Calculations on the reaction HF(g) → HF(surface, split or whole) on Si0.5Ge0.5(100)-(2×1), each dimer atom carrying one H, after 4.9 HF per nm² have adsorbed (periodic surface cell, 1.23 nm² in area) with HSE06//r2SCAN+rVV10 (remark: r2SCAN+rVV10 missed its lab check on metals; a rebuilt layer, which a real surface needn't reach; one random arrangement of the alloy) yield a mean energy change of the reaction on going from zero to this coverage of -1.06 eV and a ΔE_r averaged over the coverage interval starting at 3.3 nm⁻² and ending at this coverage of -1.06 eV.
With RPBE//r2SCAN+rVV10, we obtain for the reaction 1/2 H2(g) → H(surface) on H-terminated Si(110) (one H per top Si atom) with 1.6 H per nm² additionally adsorbed (periodic surface cell, 1.25 nm² in area) (remark: r2SCAN+rVV10 missed its lab check on metals; a rebuilt layer, which a real surface needn't reach) a mean energy change of the reaction on going from zero to this coverage of 0.26 eV.